DFT results

HSE06 on r2SCAN geometries predicts that an O atom (bonded to 2 In and 1 Ga; 3.02 Å from the defect) at an O vacancy holding two H (charge +2; as one H on metal and a hydroxyl; the missing O was bonded to 4 In; nearest metals In at 2.3 Å, In at 2.3 Å, In at 2.3 Å, In at 2.6 Å and Ga at 3.6 Å) in low-density a-InGaZnO₄ (ρ = 5.53 g/cm³) (remark: such values missed their lab check; a learned potential made the glass) has a ¹⁷O NMR quadrupolar coupling parameter C_Q of 5.16 MHz.